When IrPd [P4/mmm] is calculated with GGA-PBE, the lattice constant a is 2.745 Å, the lattice constant c is 3.922 Å, the density is 16.78 g/cm³, the mean distance to the nearest neighbour is 2.745 Å and the shortest distance between two atoms is 2.745 Å.
We ran r2SCAN+D3(BJ) on hexagonal NbW2MoSe8 [P-6m2] and found that its lattice constant a is 3.338 Å and its lattice constant c is 25.94 Å.
We ran DFT-LDA on indium replacing barium in cubic perovskite BaZrO3 (1 out of 7) and found that its lattice constant a is 4.158 Å and its change in volume per atom is -0.194 %.
Experiment gives ZrRuSi (P-62m) a = 6.684, c = 3.672 Å (Fe2P type, 298 K). We ran GGA-PBE on hexagonal ZrRuSi [P-62m] and found that its lattice constant a is 6.709 Å, its lattice constant c is 3.702 Å, its density is 7.608 g/cm³, its mean distance to the nearest neighbour is 2.587 Å and its mean distance from Ru to its 12 nearest neighbours is 2.823 Å.